First-principles data

Si3≡Si• dangling bond near the HfO₂/Si(001) interface, 0.7 Å into the Si from interface 2, the lower (001) face of Si against HfO2, total charge 0, reaction: Si-H + NH3 → Si-NH2 + H2
functional: r²SCAN+rVV10
remark: one path at one site in one model; an end point may not be fully relaxed; the products have a lower arrangement; not checked against measurements
energy of the final configuration relative to an isolated uncharged passivated centre and one NH₃ molecule in vacuum: -0.86 eV

near-interface Si dangling bond backed by three O, SiO₂ on Si₀.₅Ge₀.₅(001) strained to Si, 3.6 Å into the amorphous SiO2 from interface 2, total charge 0, reaction: Si-H + NH3 → Si-NH2 + H2
functional: RPBE
remark: one path at one site in one model; the products have a lower arrangement; not checked against measurements
energy of the final configuration relative to an isolated uncharged passivated centre and one NH₃ molecule in vacuum: 0.35 eV